dissociative electron capture by gaseous WSCl$_3$ to give WCl$_3$⁻ and atomic sulfur by PBE0-D3(BJ)//ωB97X-D3(BJ) (remark: not checked against measurements) → thermochemical threshold energy at 0 K 3.12 eV
a-Ga-Zn-O (cation ratio Ga:Zn = 5:1), O atom (bonded to 2 Ga and 1 Zn at 1.85 to 2.04 Å), defect-free quenched configuration #2 by HSE06 on r2SCAN geometries (remark: such values missed their lab check; a learned potential made the glass; the sign means little, as η is near 1) → quadrupole coupling C_Q of ¹⁷O 4.29 MHz
a-Ga-Zn-O (cation ratio Ga:Zn = 2:1), O atom (bonded to 3 Ga at 1.82 to 2.06 Å), defect-free quenched configuration #1 by r2SCAN (remark: such values missed their lab check; a learned potential made the glass) → quadrupole coupling C_Q of ¹⁷O 5.35 MHz, field-gradient asymmetry η 0.67
gaseous GeOF2, name: difluorooxogermanium by PBE0-D3(BJ)//ωB97X-D3(BJ) → vertical ionization energy 11.80 eV
perovskite BaTiO$_3$ supercell of 8 formula units with 1 Ti replaced by Ba and 1 O removed, minimum-energy configuration among those examined, no residual stress, sp. gr. Cm by PBEsol (remark: not checked against measurements) → calculated band gap 2.34 eV
zinc-blende GaAs (F-43m), vacancy of As next to interstitial H, charge -1, spin 1/2, about C1 symmetry, nucleus: As with 4 Ga at 2.44 to 2.48 Å, 2.48 Å from the atom with the most spin by HSE06 (remark: this charge is never the stable one; the isotropic part lacks core polarization; in a test radical the isotropic part was over 25% off the all-electron value) → isotropic ⁷⁵As hyperfine coupling a 131 MHz, axial ⁷⁵As hyperfine coupling b (A∥ = a + 2b) 16.6 MHz
a-InGaZnO$_4$, O atom (bonded to 1 In, 1 Ga and 1 Zn; 3.90 Å from the defect) at interstitial H (charge +1; as a hydroxyl; nearest metals Ga at 2.4 Å, Ga at 2.6 Å, In at 2.7 Å, In at 2.8 Å and In at 2.8 Å) by HSE06 on r2SCAN geometries (remark: such values missed their lab check; a learned potential made the glass) → quadrupole coupling C_Q of ¹⁷O -5.74 MHz
dissociative ionization of gaseous Mo(CO)5(N2) to Mo(CO)4(N2)⁺ + CO + 2e⁻ by electron impact by PBE0-D3(BJ)//ωB97X-D3(BJ) (remark: not checked against measurements) → thermochemical threshold energy at 0 K 9.80 eV
H adsorbed on clean TiN(100), coverage 5.6 nm⁻², removal of one surface atom as TiH(g), 0.71 nm² slab cell by r2SCAN+rVV10 (remark: not checked against measurements; a rebuilt layer, which a real surface needn't reach; an upper bound) → removal energy (at the easiest site found, with any ligands taken from the surface) 7.39 eV
hexagonal germanium dioxide, Al replacing Ge, lowest formation energy configuration for each q by DD-r2SCAN (remark: not checked against measurements) → relaxation volume (charge 0) 4.3 Å³
substitutional Ru on the Ti site in amorphous Ti$_{35}$Al$_{15}$N$_{50}$, averaged over sites by RPBE on r2SCAN geometries (remark: not checked against measurements; a learned potential made the glass) → substitution energy (against bulk Ru and bulk Ti) 3.05 eV
Rh(111) with 9.1 F/nm² on the terrace, etch step *RhF3 + *F → RhF4(g) (the Rh is an adatom, and takes F from the terrace), 0.99 nm² slab cell by r2SCAN+rVV10 (remark: r2SCAN+rVV10's magnetism here may be an artefact) → Rh-F distance at the transition state (a bond that the reaction forms) 2.89 Å, Rh-F distance at the transition state (a bond that the reaction breaks) 2.35 Å, lower bound on the transition state's imaginary frequency 31 cm-1
single water molecule incorporated molecularly or as two hydroxyl groups in amorphous indium gallium zinc oxide (In:Ga:Zn = 5:1:3), at a site beside a void where it rests at charge 0 as two hydroxyls, with O bonded to In at 2.15 Å, In at 2.31 Å, and O bonded to Zn at 2.25 Å, In at 2.35 Å, In at 2.42 Å, Fermi level at the conduction band minimum, against water vapour by HSE06 (relaxed in HSE06) (remark: a learned potential made the glass; not checked against measurements, and a related check on crystals missed; without dispersion; one site in one model; includes a lasting rearrangement of the glass) → formation energy (charge 0) -1.01 eV
aqueous cleavage of the Si-O bond of Si(OH)-O at a corner of the cube Si8O12, whose other corners bear H (a cluster model of SiO2) by F⁻, associative pathway, 3 additional explicit waters, etchant concentration 1 mol/L by r2SCAN-D4/SMD//B3LYP-D4 (remark: this method missed its lab check; B3LYP-D4 and ωB97M-V disagree, so the saddle may be misplaced) → Gibbs energy barrier at 25 °C (largest rise from the reactants or any minimum reached first) 119.0 kJ/mol, log10 of the Eyring rate per bond in s⁻¹ (25 °C, 1 mol/L of etchant) -8.1
gaseous BCl(OH), name: chloro(hydroxo)boron by ωB97X-D3(BJ) → zero-point energy 0.493 eV
gaseous SiCl4(NHMe2) by PBE0-D3(BJ) → shortest Si-Cl distance (centre to ligand) 2.079 Å, longest Si-Cl distance (centre to ligand) 2.110 Å, Si-N distance (centre to ligand) 2.128 Å, intrinsic atomic orbital charge on the central Si 1.11 e, Bader charge on the central Si 2.94 e